First-principles data

| compound | functional | remark | Ea from the adsorbed reactant [eV] |
|---|---|---|---|
| H-transfer step from adsorbed CHCHCHCHCH to the Rh(111) surface, CHCHCHCHCH* → CHCHCHCHC* + H* | rev-vdW-DF2 | this method missed its lab check | 0.33 |
| the reaction SiCH3* → CH3* + Si* on Si-terminated tetragonal MoSi2(112) | rev-vdW-DF2 | this method missed its lab check; the surface itself rearranges | 1.03 |
| H-transfer step from adsorbed CH3NH to the W(110) surface, CH3NH* → CH2NH* + H* | optB88-vdW//rev-vdW-DF2 | the same calculation in rev-vdW-DF2 missed its lab check | 0.71 |
| H-transfer step from adsorbed CH2CH(CH2)O to the Mo(111) surface, CH2CH(CH2)O* → CH2CH(CH)O* + H* | rev-vdW-DF2 | this method missed its lab check | 0.70 |